DFT results

Calculations on the trigonal ordered Mg<sub>0.5</sub>Zn<sub>0.5</sub>O(11-20) surface [P3m1, trigonal] (9.8 Å film) with DFT (PBEsol) yield an ionization energy of 5.8 eV. Calculations on the (0001) surface of beta-Ge3N4 [P63/m] (4.7 Å film) with HSE06@PBE yield an ionization energy of 6.9 eV. With PBE+D3(BJ), we obtain for the orthorhombic Cs<sub>3</sub>BrI<sub>2</sub>(100) surface [Cmmm, orthorhombic] (6.3 Å film) an ionization energy of 4.6 eV. With PW91, we obtain for the wurtzite InSb(11-20) surface (9.4 Å film) an ionization energy of 4.7 eV. Measurements on InSb (F-43m) find an ionisation energy of 4.77 eV.